DFT results

N12 run on ZrNiAuAl (P-3m1), (10-10) slab, t_film = 7.4 Å finished: D(E) averaged from about 0.2 eV below to about 0.2 eV above E_F = 0.756 states/eV per atom
LDA run on L21 VNi2Ga, (110) slab, t_film = 6.1 Å finished: D(E) averaged from about 0.2 eV below to about 0.2 eV above E_F = 1.240 states/eV per atom
SOGGA run on PtAg8 (I4/mmm) finished: D(E) averaged from about 0.2 eV below to about 0.2 eV above E_F = 0.261 states/eV per atom
r²SCAN run on Rh2AsSb (P21/c), (001) slab, t_film = 5.8 Å finished: D(E) averaged from about 0.2 eV below to about 0.2 eV above E_F = 0.686 states/eV per atom
r2SCAN+D3(BJ) run on CaSc4Ga5 (P4/mmm), (110) slab, t_film = 9.5 Å finished: D(E) averaged from about 0.2 eV below to about 0.2 eV above E_F = 0.543 states/eV per atom
HSE06 run on Hf2TiC2 (C2/m) finished: D(E) averaged from about 0.2 eV below to about 0.2 eV above E_F = 0.263 states/eV per atom
r²SCAN run on Hf2ZrTiN4 (R-3m), (11-20) slab, t_film = 7.9 Å finished: D(E) averaged from about 0.2 eV below to about 0.2 eV above E_F = 0.504 states/eV per atom
GAM run on BaZn2Al (R-3m) finished: D(E) averaged from about 0.2 eV below to about 0.2 eV above E_F = 0.592 states/eV per atom, Fermi-surface average of v_F = 5.282 10⁵ m/s
HSE06 run on TaAs (P63/mmc), (10-10) slab, t_film = 8.7 Å finished: D(E) averaged from about 0.2 eV below to about 0.2 eV above E_F = 0.488 states/eV per atom
HSE06 run on AuAgIn (I4mm), (110) surface, 11.2 Å film finished: D(E) averaged from about 0.2 eV below to about 0.2 eV above E_F = 0.204 states/eV per atom
r2SCAN+rVV10 run on Ru4RhNi (P3m1), (11-20) surface, 5.3 Å film (remark: doubtful: the cells may be in different spin or electronic states, so their differences needn't come from the stated change) finished: D(E) averaged from about 0.2 eV below to about 0.2 eV above E_F = 1.188 states/eV per atom
HSE06 run on MgZrNi2 (Fm-3m) finished: D(E) averaged from about 0.2 eV below to about 0.2 eV above E_F = 0.523 states/eV per atom, Fermi-surface average of v_F = 6.056 10⁵ m/s
r²SCAN run on SnZn2Sb2 (I4cm) (remark: doubtful) finished: D(E) averaged from about 0.2 eV below to about 0.2 eV above E_F = 0.281 states/eV per atom
PBEsol run on Ti2NbZn (I4/mmm) finished: D(E) averaged from about 0.2 eV below to about 0.2 eV above E_F = 1.064 states/eV per atom, Fermi-surface average of v_F = 2.772 10⁵ m/s, polycrystalline shear modulus in the Voigt-Reuss-Hill approximation = 49.67 GPa, aggregate Young's modulus Y (VRH) = 132.8 GPa, elastic stiffness c11 = 176.2 GPa, elastic stiffness c12 = 135.3 GPa
HSE06 run on SrPdP (P213), (001) slab, t_film = 9.5 Å finished: D(E) averaged from about 0.2 eV below to about 0.2 eV above E_F = 0.338 states/eV per atom
PBEsol run on NiCuAl (Cmcm) finished: D(E) averaged from about 0.2 eV below to about 0.2 eV above E_F = 0.284 states/eV per atom, polycrystalline shear modulus in the Voigt-Reuss-Hill approximation = 60.34 GPa, aggregate Young's modulus Y (VRH) = 161.8 GPa, VRH Poisson's ratio = 0.341, longitudinal wave velocity of the polycrystalline aggregate = 5.928 km/s, polycrystalline transverse sound velocity = 2.914 km/s
r²SCAN run on Pd2Au6Al (C2/m), (100) slab, t_film = 14.1 Å finished: D(E) averaged from about 0.2 eV below to about 0.2 eV above E_F = 0.325 states/eV per atom
r2SCAN+SOC run on WMo2AlN4 (P3m1) finished: D(E) averaged from about 0.2 eV below to about 0.2 eV above E_F = 0.578 states/eV per atom
r²SCAN run on Sc3NiAl5 (P-62m) finished: D(E) averaged from about 0.2 eV below to about 0.2 eV above E_F = 0.324 states/eV per atom
PBEsol+D3 run on Ag3Cu, (0001)-oriented slab, about 9 Å thick, with gold in place of the outermost silver finished: D(E) averaged from about 0.2 eV below to about 0.2 eV above E_F = 0.233 states/eV per atom
LDA (VWN) run on Ag4Cu (P4/mmm) finished: D(E) averaged from about 0.2 eV below to about 0.2 eV above E_F = 0.284 states/eV per atom
PBEsol run on CoFe (Pm-3m), (110) surface, 9.9 Å film finished: D(E) averaged from about 0.2 eV below to about 0.2 eV above E_F = 0.674 states/eV per atom, spin polarization ratio near the Fermi energy = -56.82 %, largest single-site spin moment (m_max) = 2.834 μB, magnetocrystalline anisotropy energy E_MCA (positive favors an easy axis) = 0.023 meV atom⁻¹, magnetocrystalline anisotropy constant times film thickness, K·t (positive for an easy axis) = 0.333 mJ/m², orbital magnetic moment μ_L of the most magnetic species = 0.057 μB
MS1 run on NiAuAgIn2 (P3m1) finished: D(E) averaged from about 0.2 eV below to about 0.2 eV above E_F = 0.469 states/eV per atom
PBEsol run on Sr2Ir2CuSi3 (Amm2) finished: D(E) averaged from about 0.2 eV below to about 0.2 eV above E_F = 0.483 states/eV per atom, polycrystalline shear modulus in the Voigt-Reuss-Hill approximation = 63.56 GPa, aggregate Young's modulus Y (VRH) = 160.5 GPa, VRH Poisson's ratio = 0.263, longitudinal wave velocity of the polycrystalline aggregate = 4.990 km/s, polycrystalline transverse sound velocity = 2.831 km/s